Calculated properties

When the reaction CH3(g) + H* → CH4(g) (abstraction by a radical) at a surface N adatom on H-covered GaN(0001)-2×2 with N adatoms (1.05 nm² cell) is calculated with RPBE//r2SCAN+rVV10 (remark: not checked against measurements; an electron probably moves on adsorption; the surface has already gained unpaired spins), the adsorption energy of the reactant before it reacts (negative values mean binding) is -0.45 eV.